Computed values

1. NiCoFeO4 (nickel cobalt iron oxide) (space group Imma): r2SCAN+U calculated band gap 1.56 eV